Computed values

At the HSE06 level, Ac<sub>4</sub>Se<sub>3</sub>STe<sub>2</sub> (Cm) (+1% axial strain in the [010] direction) shows a computed band gap of 2.68 eV.